DFT (r2SCAN) gives BaMoCoP2 (I-4m2) a principal EFG component V_zz at the Ba site of -11.6 ×10²¹ V/m², a Ba-site field-gradient asymmetry parameter of 0.01, a Ba NQCC (absolute value) of 66.5 MHz, a highest ν_NQR(Ba) of 33.2 MHz, a principal EFG component V_zz at the Mo site of 4.33 ×10²¹ V/m² and a Mo-site field-gradient asymmetry parameter of 0.01. r²SCAN+rVV10 predicts that Cs3NbSe4 (Pnma) has a principal EFG component V_zz at the Nb site of -1.20 ×10²¹ V/m², a Nb-site field-gradient asymmetry parameter of 0.72, a Nb NQCC (absolute value) of 9.26 MHz and a highest ν_NQR(Nb) of 1.48 MHz.